Compound & Symmetry & System & Method & Remark & Result \\
\hline
Sn-substituted rutile TiO2 (1 Sn_Ti per 8-f.u. cell) & - & (110) film at +2% biaxial strain, space group Cm, the ideal rutile cell's axes a ≤ b & r2SCAN+rVV10 & not checked against measurements; the cell is polar, so this may be a frozen ferroelectric's response; undoped rutile TiO2 comes out much too soft; includes local shifts around the defects & ionic polarization from formal charges 8.2 μC/cm² \\
the reaction Mo(CH2CHCHCH2)3(g) + 3 CH3CH(CH3)OH(g) → Mo(s) + 3 CH3C(CH3)O(g) + 6 C2H4(g) & - & - & rev-vdW-DF2 & this method missed its lab check, putting depositions too far uphill & electronic reaction energy 2.41 eV; reaction free energy with each gas at 1 bar (200 °C) -2.43 eV; reaction free energy with each gas at 1 bar (300 °C) -3.34 eV; reaction free energy with each gas at 1 bar (400 °C) -4.23 eV \\
Mg occupying Al sites at a symmetric tilt boundary in CsCl-type NiAl (Σ = 5, boundary plane (310), tilt axis [001]) & - & 3.86 solute atoms per nm² & r2SCAN + Landauer transport & this method missed its lab check on pure metals' clean boundaries; may not be converged & specific resistance added to the clean boundary's 0.022 fΩ m²; specific resistance 0.597 fΩ m²; mean electron reflection probability 37.4 %; Landauer conductance per area 0.6267 ×10¹⁵ S/m² \\
cubic germanium (Ge) & Fd-3m, #227 & Zr_Ge at the (111) extrinsic stacking fault, charge 0 & PBEsol on rescaled r2SCAN geometries (VASP) & not checked against measurements; a lower structure may be missing & segregation energy (on the site nearest the fault plane, negative if bound) -0.492 eV \\
beta-Ga2O3 & C2/m & Zn on Ga's site, charge +1, spin 1, on the Ga site with 4 O at a mean 1.84 Å, about Cs symmetry, nucleus: Ga with 6 O at 1.93 to 2.09 Å, 3.36 Å from the atom with the most spin, mean of 2 alike & HSE06 & the isotropic part lacks core polarization & isotropic ⁶⁹Ga hyperfine coupling a -9.27 MHz; axial ⁶⁹Ga hyperfine coupling b (A∥ = a + 2b) 0.20 MHz \\
bare TiN(100) slab & - & reaction TiCl4 → TiCl4* (between the inhibitors) at a full inhibitor layer of acetylacetone (enol) (bound by Hacac → C5H7O2* + ½ H2; 3.4 per nm²), less one molecule per cell,, 1.78 nm² cell, gas at 10 Pa & transition-state theory on optB88-vdW//r2SCAN+rVV10 & not checked against measurements; from a constrained structure, not a true saddle; the adsorbed precursor is ionized, so this holds only at about one per cell; the top may be a constrained point on the way into the layer; with estimated vibrations & log10 of the rate constant of the reaction from the adsorbed state in s⁻¹ (250 °C) 10.8 \\
atomic N adsorbed on Sc/Si-terminated ScSi(010) (axes c < a < b) & - & - & optB88-vdW//rev-vdW-DF2 & the same calculation in rev-vdW-DF2 missed its lab check & formation energy (against NH3(g) and H2(g)) -0.15 eV \\
chlorine-passivated Si0.5Ge0.5(100)-(2×1) surface with a single Cl on every dimer atom & - & reaction PCl3 → PCl2* + Cl* (opening one of the surface's Si-Ge bonds), 1.22 nm² cell & optB88-vdW//r2SCAN+rVV10 & r2SCAN+rVV10 missed its lab check on barriers; one random arrangement of the alloy & activation barrier (from the adsorbed state) 1.81 eV; transition-state energy (relative to the separated reactants) 1.41 eV \\
elementary step NH3* + F* ⟶ NH2* + HF* on Al-terminated γ-phase TiAl(110) & - & - & harmonic transition-state theory on rev-vdW-DF2 & this method missed its lab check on barriers & log10 of the backward rate constant in s⁻¹ (300 °C, per site at unit coverages) 8.0 \\
cubic copper (Cu) & Fm-3m, #225 & in compression along [110], other stresses relaxed & r2SCAN & past the first instability in r2SCAN & volume change (at 20% compressive strain) -9.9 %; volume change (at 22% compressive strain) -11.2 %; volume change (at 24% compressive strain) -12.3 %; volume change (at 26% compressive strain) -13.6 %; volume change (at 28% compressive strain) -14.7 %; volume change (at 30% compressive strain) -15.9 % \\
alpha-alumina & - & aluminum-site iron, charge -1, spin 2, about C1 symmetry, nucleus: Al with 6 O at 1.86 to 1.99 Å, 3.44 Å from the atom with the most spin & DD-PBE0 on HSE06 geometries & - & quadrupole coupling eQVzz/h of ²⁷Al -5.09 MHz; net spin on the atom (in its Voronoi cell) 0.002 electrons \\
a-In–Ga–Zn–O with cation ratio In:Ga:Zn = 3:2:1 & - & O atom (bonded to 2 In and 1 Zn at 1.95 to 2.16 Å), defect-free, quenched sample 2 & LAK on r2SCAN geometries & such values missed their lab check; a learned potential made the glass & quadrupole coupling C_Q of ¹⁷O 3.02 MHz \\
HfO2(-111) (monoclinic, clean surface) & - & C atom (bonded to 2 H, O and C) of intact adsorbed EtOH, coverage 0.76 per nm² & PBEsol ΔSCF on r2SCAN+rVV10 geometries & its lab check passed, but had no case like this & core-level C 1s binding energy (from the vacuum level of the adsorbate-free surface, calibrated to one measured line) 291.84 eV \\
SiH3(NiPr2) on the bare (010) surface of orthorhombic NiSi (Pnma, b the shortest lattice parameter) & - & coverage 0.89 per nm², intact & vdW-DF2 & not checked against measurements; the thin slab distorts; the surface is metastable, as it has a lower form & adsorption energy (negative if bound) -0.60 eV \\
reaction [ScBr3]2(g) → 2 ScBr3(s) & - & - & rev-vdW-DF2 & this method missed its lab check, putting depositions too far uphill & electronic reaction energy -2.66 eV; reaction free energy with each gas at 1 bar (200 °C) -1.45 eV; reaction free energy with each gas at 1 bar (300 °C) -1.22 eV; reaction free energy with each gas at 1 bar (400 °C) -0.98 eV \\
a-In–Ga–Zn–O with cation ratio In:Ga:Zn = 5:1:3 & - & O atom (bonded to 2 In and 2 Zn; 3.95 Å from the defect) at interstitial H (charge -1; as a hydroxyl; nearest metals Ga at 2.4 Å, Ga at 2.5 Å, In at 2.6 Å, Zn at 3.0 Å and In at 3.1 Å) & LAK on r2SCAN geometries & such values missed their lab check; a learned potential made the glass; it may ionize in a larger cell; metals trap two of the electrons, and in HSE06 such forms are almost never as stable as charge +1; includes a lasting rearrangement of the glass & quadrupole coupling C_Q of ¹⁷O -2.34 MHz \\
heavily doped β-Ga2O3 (C2/m) in which Ge occupies 2.5% of the Ga positions (N_Ge = 9.5×10²⁰ cm⁻³) & - & periodic array of neutral dopants, site beside 4 O, at the undoped r2SCAN lattice, site symmetry m & r2SCAN & not checked against measurements; another form is close in energy, and other methods may prefer it & lattice strain along a if the cell were freed 0.272 %; lattice strain along b if the cell were freed 0.109 %; lattice strain normal to a and b if the cell were freed 0.148 %; linear lattice strain per dopant density 1.86 Å³; computed change in the band gap from the dopants' lattice strain alone -0.043 eV \\
a-In–Ga–Zn–O with cation ratio In:Ga:Zn = 2:1:1 & - & O atom (bonded to 1 In, 1 Ga and 2 Zn; 2.81 Å from the defect) at an O vacancy holding one H (charge -1; as H on metal; the missing O was bonded to 1 Ga and 2 Zn; nearest metals Zn at 1.6 Å, Ga at 1.6 Å, Zn at 2.2 Å, Zn at 2.6 Å and In at 3.3 Å) & r2SCAN & such values missed their lab check; a learned potential made the glass; the structure isn't a minimum in HSE06; it may ionize in a larger cell; metals trap two of the electrons, and in HSE06 such forms are almost never as stable as charge +1 & quadrupole coupling C_Q of ¹⁷O 3.94 MHz; field-gradient asymmetry η 0.65 \\
diffusion of the Si self-interstitial along the coincidence interface of tetragonal MoSi2(110) with Ti(0001) & - & matched at 4:9 surface cells, rotated by 0.1°, Ti strained by 2.8% and 2.5% & PBEsol & the same calculation in r2SCAN missed its lab check; an idealized interface; metastable, as the host can rebuild around the defect; the defect probably lies lower away from the interface & migration barrier (along [-111]) 0.96 eV; migration barrier (in the plane, perpendicular to [-111]) 0.96 eV; migration barrier in the easiest direction minus the bulk's 0.55 eV; migration barrier in the easiest direction minus the bulk's, plus the segregation energy -4.66 eV \\
reaction AlH2(Cp)* → AlH2* + (Cp)* on Al-terminated Al3Ta(110) & - & - & harmonic transition-state theory on rev-vdW-DF2 & this method missed its lab check on barriers & log10 of the forward rate constant in s⁻¹ (200 °C) 3.8; log10 of the forward rate constant in s⁻¹ (300 °C) 5.5; log10 of the forward rate constant in s⁻¹ (400 °C) 6.6; log10 of the backward rate constant in s⁻¹ (300 °C, per site at unit coverages) 10.4; log10 of the reaction probability per collision from the gas (300 °C) 0.0 \\
Co(NO)/CoSi2(111) (Si-terminated) & - & - & RPBE//rev-vdW-DF2 & the same calculation in rev-vdW-DF2 missed its lab check & formation energy (against Co(s), NH3(g), H2O(g) and H2(g)) 1.30 eV \\
reaction MoO(OH)Cl2* + H* → MoOCl2* + H2O* on Si-terminated Mo3Si(110) & - & - & RPBE//rev-vdW-DF2 & a lower path, on which other bonds change too, may exist; only an estimate, as no saddle converged & activation barrier from the separately adsorbed reactants 1.44 eV \\
gas-phase reaction GeMe3(dmp) → GeMe3 + dmp & - & dmp: 3-dimethylaminopropyl & CCSD(T)//PBE0-D3(BJ) & not checked against measurements & bond dissociation enthalpy at 298 K 331.3 kJ/mol \\
planar-constrained hexagonal h-Al0.67Sc0.33N with 33.3% of the cations replaced by Ga & - & stress-free, one quasi-random Sc16Al16Ga16N48 cell & r2SCAN+rVV10 & - & effective coordination number of Al 4.4; mean bond length of Al 1.970 Å; effective coordination number of Ga 4.3; mean bond length of Ga 2.010 Å; effective coordination number of Sc 4.8; mean bond length of Sc 2.119 Å \\